Simulation summary

## EuBiO4 (C2/c)
r2SCAN+rVV10 results
net magnetic moment: 0.00 μB per atom